Calculated properties

| crystal | space group | case | method | remark | result |
|---|---|---|---|---|---|
| MnMg3O4 | Pmmm | - | hybrid DFT (HSE06) | - | theoretical band gap 3.88 eV |
| TiVGe | I4/mmm | - | MACE-MPA-0 (machine-learned potential) | - | shear modulus (Hill average) 76.81 GPa; Young's modulus (Hill average) 197.1 GPa; elastic constant C11 212.1 GPa; elastic constant C12 150.5 GPa; elastic constant C13 86.33 GPa; elastic constant C33 290.1 GPa |
| NaYO2 | R-3m | - | DSH | - | theoretical band gap 7.42 eV |
| Cu7Ti2 | Fmmm | - | DFT-PBEsol | - | density 7.997 g/cm³; mean distance to the nearest neighbour 2.396 Å; lattice constant a 4.553 Å; lattice constant b 8.198 Å; lattice constant c 12.03 Å; mean distance from the Cu site to its first shell of neighbours 2.594 Å |
| ordered LiGaS1.5Te0.5 | C2 | - | DFT-PBEsol | - | mean distance from the Li site to its 4 nearest neighbours 2.507 Å |
| ordered Cd0.25Mg0.75Te | Pmm2 | - | mBJ | - | onset of strong absorption (10 per μm) 3.471 eV; reflectance at 589 nm 17.69 %; refractive index at 589 nm 2.452; extinction coefficient at 589 nm 0.000; refractive index at 193 nm 2.155; extinction coefficient at 193 nm 2.227 |
| Zn2RbBr5 | C2 | - | PET-MAD-S 1.6 (machine-learned potential) | - | lowest optical phonon at the zone centre (negative if imaginary) 18.85 cm⁻¹ |
| CuNiCr2 | P4/mmm | - | DFT-PBEsol | - | volume 11.1 Å³ per atom |
| ZnGd3O | R-3m | on the lattice of MgGd3O | SevenNet-0 (machine-learned potential) | - | bulk modulus 41 GPa |
| Pb2Sr3Ba3SbGe3 | C2 | (010)-plane biaxial strain: +1% | HSE12s | - | theoretical band gap 0.00 eV |
| InGa5P4Sb2 | Pmm2 | - | DFT-PBEsol | doubtful: the gap is so narrow that the bands may be inverted | mean electron mass 0.05 electron masses |
| W3GeSi5 | I4mm | - | r²SCAN+rVV10 | - | density of states within about 0.2 eV of the Fermi level 0.077 states/eV per atom |
| ZrMoCSi | R3m | at 3 GPa | LAK | - | density of states within about 0.2 eV of the Fermi level 0.265 states/eV per atom; mean Fermi velocity 3.086 10⁵ m/s |
| Rh3Cr | Pm-3m | - | PBEsol+DMFT | - | largest lasting moment of a d shell in the paramagnet 1.977 μB; largest instantaneous moment of a d shell 2.826 μB; mass enhancement of the quasiparticles 2.876 |
| C5H4N2O3Te2 | P-1 | at 2 GPa | HSE06+D3 | - | theoretical band gap 2.14 eV |
| Sn2Ge2Si3 | R3m | - | DFT-PBEsol | - | volume 24.6 Å³ per atom |
| Ga4NP2As | P3m1 | P3m1-ordered, unlike-pair fraction 10% | DFT-PBEsol | - | energy relative to the P3m1 order with 20% unlike pairs -0.819 meV/atom |
| W2ReS2Se4 | P3m1 | - | TASK | - | density of states within about 0.2 eV of the Fermi level 0.209 states/eV per atom |
| SrKAs | P4/nmm | - | PET-OMAD-S+D3(BJ) (machine-learned potential) | - | energy of formation -0.78 eV per atom |
| C14H12CoN2O10 | P-1 | at 8 GPa | hybrid DFT (HSE06) | - | largest spin moment on one atom 0.049 μB |
| Cu4Y3Ge4 | Immm | +3% axial strain in the [001] direction | DFT-PBEsol | doubtful: the average over energy may be far from the value at the Fermi level itself, and can even change the other way | density of states within about 0.4 eV of the Fermi level 0.230 states/eV per atom |
| PdLa | P6_3/mmc | - | hybrid DFT (HSE06) | - | density of states within about 0.2 eV of the Fermi level 0.575 states/eV per atom; mean Fermi velocity 5.296 10⁵ m/s |
| lanthanum aluminium oxide | P2_1/m | - | GAM | - | shear modulus (Hill average) 53.45 GPa; Young's modulus (Hill average) 137.4 GPa; Poisson's ratio (Hill average) 0.286; longitudinal speed of sound in a polycrystal 6.039 km/s; transverse speed of sound in a polycrystal 3.308 km/s; elastic Debye temperature 449.9 K |
| Pb4SnSeTe4 | I4/mmm | - | TASK | - | theoretical band gap 1.17 eV |